monoclinic N7 Y6 (Cm)
functional: DFT-r2SCAN
density: 5.63 g/cm³
cohesive energy: 6.16 eV/atom
states at Fermi level: 0.152 per eV per atom

Ti2BiAs (P63/mmc)
functional: DFT-r2SCAN
density: 7.91 g/cm³
cohesive energy: 4.31 eV/atom
states at Fermi level: 0.394 per eV per atom